GW (G0W0@r²SCAN) run on SrSnP2O8 (space group C2/m) finished: computed E_gap = 6.90 eV [lab value: SrSnP2O8 (phase not stated): optical gap = 3.76 eV (UV absorption edge, UV-Vis absorption)]
r2SCAN run on monoclinic La6As2SbBiP2 (space group C2/m) finished: average bond length from Bi to its 6 closest atoms = 3.207 Å, average bond length from P to its 6 closest atoms = 3.111 Å
r2SCAN run on wurtzite boron nitride, +0.5% (11-20) biaxial strain finished: lattice strain perpendicular to the (11-20) planes = -0.100 %
MACE-MPA-0 (machine-learned potential) run on Sc6Cr2InS3 (space group C2/m) (remark: not the ground state) finished: enthalpy of formation = -0.78 eV atom⁻¹
PBEsol run on tetragonal CuCo2Si2 (space group P4/mbm) finished: room-temperature resistivity = 13.5 uOhm cm
SevenNet-l3i5 (machine-learned potential) run on tetragonal Mg4BaGe2Si (space group P4/mmm) finished: K0 = 46 GPa
PBEsol run on orthorhombic GaLaSe2 (space group Pmn21) finished: K0 = 63 GPa
PBEsol+SOC run on tetragonal Ru6CrTi (space group P4/mmm) finished: near-Fermi-level density of states (DOS, window half-width ≈ 0.4 eV) = 1.117 states/eV per atom
LAK run on orthorhombic Pt4TaHf (space group Cmmm) finished: near-Fermi-level density of states (DOS, window half-width ≈ 0.4 eV) = 0.322 states/eV per atom
r²SCAN+rVV10 run on trigonal PtZrSe2Te2 (space group P3m1) finished: lowest zone-center optical phonon frequency (negative if imaginary) = 26.92 cm⁻¹
PBEsol run on CsH2N (space group P1) (remark: without LO-TO splitting) finished: highest phonon wavenumber at q = 0 (without LO–TO splitting) = 3352 cm⁻¹
r2SCAN run on orthorhombic GaInNAs (space group Pmn21) finished: enthalpy of formation = -0.23 eV atom⁻¹